compound; system; method; remark; result
gaseous Al(acac)2; name: bis(acetylacetonato)aluminium; G0W0@ωB97X-D3(BJ)//ωB97X-D3(BJ); not checked against measurements; "binding energy of occupied level 7 (counted from the highest, with levels of like energy grouped) 11.2 eV; binding energy of occupied level 8 (counted from the highest, with levels of like energy grouped) 11.4 eV; binding energy of occupied level 9 (counted from the highest, with levels of like energy grouped) 11.8 eV; binding energy of occupied level 10 (counted from the highest, with levels of like energy grouped) 12.0 eV; binding energy of occupied level 11 (counted from the highest, with levels of like energy grouped) 12.4 eV; binding energy of occupied level 12 (counted from the highest, with levels of like energy grouped) 12.7 eV"
gaseous InMe(OEt); name: ethoxo(methyl)indium; G0W0@ωB97X-D3(BJ)//ωB97X-D3(BJ); not checked against measurements; "binding energy of occupied level 7 (counted from the highest, with levels of like energy grouped) 12.9 eV; binding energy of occupied level 8 (counted from the highest, with levels of like energy grouped) 13.2 eV; binding energy of occupied level 9 (counted from the highest, with levels of like energy grouped) 13.9 eV; binding energy of occupied level 10 (counted from the highest, with levels of like energy grouped) 14.1 eV; binding energy of occupied level 11 (counted from the highest, with levels of like energy grouped) 14.1 eV; binding energy of occupied level 12 (counted from the highest, with levels of like energy grouped) 15.0 eV"
gaseous Ru(CO)3(N2); name: tricarbonyl(dinitrogen)ruthenium; G0W0@ωB97X-D3(BJ)//ωB97X-D3(BJ); not checked against measurements; "binding energy of occupied level 7 (counted from the highest, with levels of like energy grouped) 15.6 eV; binding energy of occupied level 8 (counted from the highest, with levels of like energy grouped) 16.0 eV; binding energy of occupied level 9 (counted from the highest, with levels of like energy grouped) 16.8 eV; binding energy of occupied level 10 (counted from the highest, with levels of like energy grouped) 17.4 eV; binding energy of occupied level 11 (counted from the highest, with levels of like energy grouped) 18.8 eV; binding energy of occupied level 12 (counted from the highest, with levels of like energy grouped) 20.5 eV"
gaseous RuO(OH); name: hydroxooxoruthenium; G0W0@ωB97X-D3(BJ)//ωB97X-D3(BJ); "not checked against measurements; a ground state's spin is unsure"; "binding energy of occupied level 7 (counted from the highest, with levels of like energy grouped) 14.3 eV; binding energy of occupied level 8 (counted from the highest, with levels of like energy grouped) 18.2 eV; binding energy of occupied level 9 (counted from the highest, with levels of like energy grouped) 28.8 eV; binding energy of occupied level 10 (counted from the highest, with levels of like energy grouped) 30.9 eV"
gaseous Mo(NH2); name: amidomolybdenum; G0W0@ωB97X-D3(BJ)//ωB97X-D3(BJ); "not checked against measurements; a structure keeps a stray imaginary mode"; "binding energy of occupied level 7 (counted from the highest, with levels of like energy grouped) 12.6 eV; binding energy of occupied level 8 (counted from the highest, with levels of like energy grouped) 15.6 eV; binding energy of occupied level 9 (counted from the highest, with levels of like energy grouped) 25.0 eV"
gaseous SiCl(OMe)3; name: chlorotrimethoxysilane; G0W0@ωB97X-D3(BJ)//ωB97X-D3(BJ); -; "binding energy of occupied level 7 (counted from the highest, with levels of like energy grouped) 15.4 eV; binding energy of occupied level 8 (counted from the highest, with levels of like energy grouped) 15.6 eV; binding energy of occupied level 9 (counted from the highest, with levels of like energy grouped) 16.0 eV; binding energy of occupied level 10 (counted from the highest, with levels of like energy grouped) 16.3 eV; binding energy of occupied level 11 (counted from the highest, with levels of like energy grouped) 16.9 eV; binding energy of occupied level 12 (counted from the highest, with levels of like energy grouped) 18.3 eV"
gaseous Ru(acac)2(CO)2; name: bis(acetylacetonato)dicarbonylruthenium; G0W0@ωB97X-D3(BJ)//ωB97X-D3(BJ); not checked against measurements; "binding energy of occupied level 7 (counted from the highest, with levels of like energy grouped) 10.9 eV; binding energy of occupied level 8 (counted from the highest, with levels of like energy grouped) 11.1 eV; binding energy of occupied level 9 (counted from the highest, with levels of like energy grouped) 12.2 eV; binding energy of occupied level 10 (counted from the highest, with levels of like energy grouped) 12.6 eV; binding energy of occupied level 11 (counted from the highest, with levels of like energy grouped) 12.6 eV; binding energy of occupied level 12 (counted from the highest, with levels of like energy grouped) 13.1 eV"
gaseous imidazole; -; G0W0@ωB97X-D3(BJ)//ωB97X-D3(BJ); -; "binding energy of occupied level 7 (counted from the highest, with levels of like energy grouped) 18.9 eV; binding energy of occupied level 8 (counted from the highest, with levels of like energy grouped) 19.6 eV"